Ag₂Mg₃Sc (P6₃/mmc)
functional: r2SCAN
maximum ρλ over the transport axes: 15.3 ×10⁻¹⁶ Ω m²

Cu₄Mg₇La₃ (C2/m)
functional: r2SCAN
bare plasma frequency ωpl: 3.10 eV
RMS Fermi velocity: 3.47 ×10⁵ m/s
bulk resistivity × electron mean free path: 19.3 ×10⁻¹⁶ Ω m²
minimum plasma frequency: 2.45 eV
highest plasma frequency ωp in any direction: 3.76 eV
ρλ product along the best axis: 13.8 ×10⁻¹⁶ Ω m²

Y₅CaSb₆ (C2/m)
functional: r2SCAN+rVV10
interband ε2 at 0.5 eV: 10
interband ε2 at 0.75 eV: 13
interband ε2 at 1 eV: 13
interband ε2 at 1.25 eV: 13
interband ε2 at 1.5 eV: 11
interband ε2 at 2 eV: 8.4

PuNa₂F₈ (I4/mmm)
functional: r2SCAN
me* (∥ ab): 24 m0

Ga₄Zn₄Sr₃ (Immm)
functional: r2SCAN
unscreened free-electron (Drude) plasma energy: 4.67 eV
minimum Drude plasma frequency over polarization directions: 3.83 eV
lowest volume plasmon energy Ep: 11.86 eV
plasmonic figure of merit −ε′/ε″ at 633 nm: 0.44
solar absorptance of an opaque sample: 39 %
luminous transmittance of a 10 nm thick film: 37 %

RbPdPu2S4 (Cmcm)
functional: r2SCAN
calculated electronic band gap: 0.00 eV

RbBeScTe3 (Cmcm)
functional: r2SCAN+rVV10
a-axis electron effective mass: 0.28 m0
electron mass parallel to the c-axis: 1.6 m0
conduction-band effective mass along b: 3.8 m0

IrPdBaO₆ (P312)
functional: HSE06
calculated electronic band gap: 1.80 eV

YbCrTeO6 (P-31c)
functional: r2SCAN+U
E(VB) − E(VB−1) in the spin channel of the valence-band maximum: 0.00 eV

Zn3Al2 (R-3m)
functional: r2SCAN
K0: 87 GPa

Ag₁₇Sr₂ (R-3m)
functional: r2SCAN
average Bader charge of Sr: 1.44 e
average Bader charge of Ag: -0.17 e

Al₂InAg₈ (P-1)
functional: r2SCAN
bare plasma frequency ωpl: 6.07 eV
RMS Fermi velocity: 10.1 ×10⁵ m/s
bulk resistivity × electron mean free path: 14.3 ×10⁻¹⁶ Ω m²
minimum plasma frequency: 5.61 eV
highest plasma frequency ωp in any direction: 6.36 eV
ρλ product along the best axis: 13.2 ×10⁻¹⁶ Ω m²

RhRu₂V (P4/mmm)
functional: r2SCAN
absolute value of the nuclear quadrupole coupling constant of ruthenium: 12.0 MHz
highest Ru NQR frequency: 3.30 MHz
EFG tensor eigenvalue Vzz for Rh: -2.64 ×10²¹ V/m²
asymmetry parameter of the electric field gradient at Rh: 0.00

Rh4CuAl5 (P4/mmm)
functional: r2SCAN
rigidity modulus: 108 GPa
E: 274 GPa
Poisson's ratio ν: 0.27
ρ: 7.70 g cm⁻³
inverse volume compressibility: 196 GPa
universal elastic anisotropy index: 0.12

Al₁₂Ru₄Y₃ (P6₃/mmc)
functional: r2SCAN
inverse volume compressibility: 130 GPa

Ga₅Co₆Hf (Cmmm)
functional: r2SCAN
average atomic basin volume of hafnium from Bader analysis: 12.1 Å³
average atomic basin volume of cobalt from Bader analysis: 12.6 Å³
average atomic basin volume of gallium from Bader analysis: 12.1 Å³